Computed values

At the DFT (LDA) level, a neutral O vacancy (site 1 of 4) in LiTiPO5 (Pnma) (32-atom cell) shows a greatest distance moved by any host atom of 0.227 Å.